According to scalar-relativistic Hartree-Fock, an isolated pair of neutral Zr and Tl atoms (lowest electronic state found, relative to the separate atoms) (remark: not checked against measurements) has an interaction energy at a separation of 0.35 Å of 10901.2 eV, an interaction energy at a separation of 0.4 Å of 7511.8 eV, an interaction energy at a separation of 0.45 Å of 5255.1 eV, an interaction energy at a separation of 0.5 Å of 3751.9 eV, an interaction energy at a separation of 0.6 Å of 2062.5 eV and an interaction energy at a separation of 0.7 Å of 1213.3 eV.
According to r2SCAN+rVV10, a free-standing (010) slab of monoclinic (P21/c) HfO₂ with 6 cation layers (with 2 H2O taken up on each face per 26 Å² cell) (remark: not checked against measurements) has a mean interplanar spacing of cation planes 1 and 2 over both film surfaces, indexed from each surface inwards of 2.596 Å, a mean interplanar spacing of cation planes 2 and 3 over both film surfaces, indexed from each surface inwards of 2.595 Å and a mean interplanar spacing of cation planes 3 and 4 over both film surfaces, indexed from each surface inwards of 2.592 Å.
According to DFT (PBEsol), Ba-substituted perovskite SrTiO₃ (1 Ba on Sr sites per 4 formula units) ((001) film clamped to the lattice of LaNiO3, space group Cmm2, pseudocubic axes a ≤ b) (remark: the same calculation in r2SCAN+rVV10 missed its lab check; for one orientation of the dopants; the cell is polar, so this may be a frozen ferroelectric's response; r2SCAN+rVV10 missed a lab check of how strain shifts anatase's soft mode; omits the quantum motion that keeps real SrTiO3 non-polar) has a soft phonon frequency for polarization along a of 167 1/cm, a soft-mode frequency along the b axis of 76 1/cm, a soft TO mode frequency for E ∥ c of 88 1/cm, a Δε_soft/ε_ion along a of 0.10, a soft-mode share of the b-axis lattice permittivity of 0.30 and a c-axis soft-mode contribution normalized to the c-axis ionic dielectric constant of 0.37.
According to PBEsol ΔSCF on r2SCAN+rVV10 geometries, a C atom (in C8H8O2Ru; bonded to O and Ru, and to Cu of the surface; one of 2 alike) of reacted tricarbonyl(1,3-cyclohexadiene)ruthenium (split into C8H8O2Ru (on Cu) and CO (on Cu)) on clean (111) surface of copper (coverage 1.14 per nm²) (remark: its lab check passed, but had no case like this; other products may be lower) has a C 1s BE (vs. E_F, one-point calibration to experiment) of 286.15 eV.
At the LAK + a wind-force scattering model level, the vacancy-mediated Ni self-diffusion jump in trigonal Ni₂Al₃ (#164) (2.72 Å jump with fractional vector 0.33, 0.67, -0.29) (remark: the same calculation in r2SCAN missed its lab check; its sign is often wrong in transition metals) shows an electron-wind parameter K = ρZ_wind for I ∥ jump vector, counted negative when the wind drives the atom along the electron flow of -389 micro-ohm cm.
At the ωB97M-V/SMD//B3LYP-D4 level, the aqueous oxidation of the Si-Ge bond of Si(GeH3)2(OH)-GeH3 (a cluster model of SiGe) by H2O2 (3 further explicit waters, etchant at 1 mol/L, multistep oxidation) (remark: this method missed its lab check; ωB97M-V's barriers for Ge and SiGe are far above those from measured etch rates) shows a gas-phase electronic contribution to the activation free energy at 25 °C of -13.0 kJ mol⁻¹, a continuum solvation correction ΔΔG_solv to the free-energy barrier at 25 °C of 51.7 kJ mol⁻¹, a vibrational zero-point term in the activation Gibbs energy at T = 25 °C of -1.7 kJ mol⁻¹, a thermal enthalpy component of the free energy barrier at 25 °C of 0.7 kJ mol⁻¹ and a −TΔS‡ at 25 °C of 53.5 kJ mol⁻¹.
According to transition-state theory on r2SCAN+rVV10, the reaction [C6H5N]H* + MoO2Cl2 → [C6H5N]MoO2Cl* + HCl at a full inhibitor layer of aniline (bound by aniline + OH* → C6H6N* + H2O; 2.3 per nm²), less one molecule per cell, on hydroxylated m-ZrO₂(1̄11) surface (4.5 bridging OH/nm²) (1.33 nm² cell, gas at 10 Pa) (remark: not checked against measurements; an upper limit; with estimated vibrations) has a log10 of the reactive sticking probability at 400 °C of 0.0.
At the RPBE ΔSCF on r2SCAN+rVV10 geometries level, a C atom (bonded to 3 H and N; C-N 1.38 Å) of intact adsorbed SiMe3(NMe2) on Ir(111)-(2×2)-O (θ = 1/4, fcc sites) (coverage 0.98 per nm²) (remark: not checked against measurements; at best metastable, as a reacted form is lower) shows a C 1s core-level shift vs. C bound to 3 H and N in gas-phase DMATMS after adding the work function of the adsorbate-free surface of -0.91 eV.